a free-standing (101) slab of tetragonal (P42/nmc) Hf0.5Zr0.5O2 with 6 cation layers (indexed on a 3.6 × 3.6 × 5.2 Å cell, Hf and Zr in alternate planes, 1×2 cell, bare, doped with 2 La for Hf and 1 O vacancy per 90 Å² cell, dopants in the outermost cation layer at the face with the lower vacuum level before doping) was studied in one-shot HSE06 on r2SCAN+rVV10 orbitals and geometries (remark: the same calculation in r2SCAN+rVV10 missed its lab check; the doped film is only metastable with the dopants in the middle), where its segregation energy from the film's middle (negative if favorable) equals -1.587 eV per La.